Calculated properties

Tc4Al3 in I4/mmm; r2SCAN; density 8.04 g/cm³; energy above competing phases 30 meV/atom; cohesive energy 5.56 eV/atom; states at Fermi level 0.37 per eV per atom
Ti$_{4}$Al$_{3}$ in P6/mmm, No. 191; r2SCAN; density 4.00 g/cm³; energy above competing phases 5 meV/atom; cohesive energy 4.61 eV/atom; states at Fermi level 0.51 per eV per atom
Cr2Ta2O11 in R-3m; r2SCAN+U+rVV10; density 4.36 g/cm³
CeMnRuGe$_{2}$ in I$\bar{4}$m2, No. 119; r2SCAN; density 8.03 g/cm³; energy above competing phases 7 meV/atom; cohesive energy 4.90 eV/atom; states at Fermi level 0.48 per eV per atom
Au$_{2}$Sb$_{3}$ in R$\bar{3}$m, No. 166; r2SCAN+rVV10; density 10.54 g/cm³; energy above competing phases 35 meV/atom; cohesive energy 3.22 eV/atom; states at Fermi level 0.50 per eV per atom
Na$_{2}$ZnO$_{2}$ in P2$_{1}$/c, No. 14; r2SCAN; density 3.69 g/cm³; energy above competing phases -4 meV/atom; cohesive energy 3.40 eV/atom
BaSrCaWO$_{6}$ in Cm, No. 8; r2SCAN; density 6.29 g/cm³; energy above competing phases 14 meV/atom; cohesive energy 6.14 eV/atom
MnCu$_{8}$ in I4/mmm, No. 139; r2SCAN; density 8.78 g/cm³; energy above competing phases 20 meV/atom; cohesive energy 3.82 eV/atom; states at Fermi level 0.36 per eV per atom
Bi$_{10}$Te$_{3}$ in R$\bar{3}$m, No. 166; r2SCAN; density 8.64 g/cm³; cohesive energy 2.37 eV/atom
Ca$_{16}$Zr$_{15}$WO$_{48}$ in P$\bar{1}$, No. 2; r2SCAN0; density 4.85 g/cm³; energy above competing phases 12 meV/atom
Ta$_{3}$AlC in Cmcm, No. 63; r2SCAN; density 13.08 g/cm³; energy above competing phases 34 meV/atom; cohesive energy 7.53 eV/atom; states at Fermi level 0.34 per eV per atom
YSb$_{3}$Se$_{6}$ in R3m, No. 160; r2SCAN; density 5.42 g/cm³; energy above competing phases 44 meV/atom; cohesive energy 3.41 eV/atom
Zr3Ti in Pm-3m; r2SCAN; density 6.06 g/cm³; energy above competing phases 102 meV/atom; cohesive energy 5.34 eV/atom; states at Fermi level 1.32 per eV per atom
AgIrS2 in P21/m; r2SCAN+rVV10; density 7.81 g/cm³; energy above competing phases 29 meV/atom; cohesive energy 4.60 eV/atom
Sc$_{2}$BC$_{2}$ in I4/mmm, No. 139; PBEsol; density 3.59 g/cm³; energy above competing phases 29 meV/atom; states at Fermi level 0.36 per eV per atom
Al8C32AsN15H32Br24 in P1; r2SCAN+D4; density 2.66 g/cm³; energy above competing phases 219 meV/atom
Ni$_{5}$Ir in C2/m, No. 12; r2SCAN+rVV10; density 12.03 g/cm³; energy above competing phases 18 meV/atom; cohesive energy 5.35 eV/atom; states at Fermi level 1.10 per eV per atom
ordered HgTe$_{0.2}$Se$_{0.8}$ in P3m1, No. 156; r2SCAN+rVV10; density 7.97 g/cm³; energy above competing phases 34 meV/atom; cohesive energy 1.90 eV/atom; states at Fermi level 0.03 per eV per atom
AlSiCN in Pmn2$_{1}$, No. 31; r2SCAN; density 3.24 g/cm³; cohesive energy 6.08 eV/atom
TbWO$_{4}$Br in P$\bar{1}$, No. 2; r2SCAN; density 6.42 g/cm³; energy above competing phases -14 meV/atom
pyrochlore Dy$_{2}$Zr$_{2}$O$_{7}$; r2SCAN; density 7.14 g/cm³; energy above competing phases 55 meV/atom [experiment: Dy2Zr2O7 (fluorite, Fm-3m): density 7.273 g/cm³ (theoretical full density)]
Sr$_{8}$As$_{5}$Cl in I$\bar{4}$, No. 82; r2SCAN+rVV10; density 4.42 g/cm³; energy above competing phases -6 meV/atom; cohesive energy 3.86 eV/atom
half-Heusler ThNiSn; r2SCAN; density 9.63 g/cm³; energy above competing phases -107 meV/atom; cohesive energy 5.35 eV/atom
Sc$_{6}$Al$_{2}$N in Fm$\bar{3}$m, No. 225; r2SCAN; density 3.22 g/cm³; energy above competing phases 50 meV/atom; cohesive energy 4.76 eV/atom; states at Fermi level 0.90 per eV per atom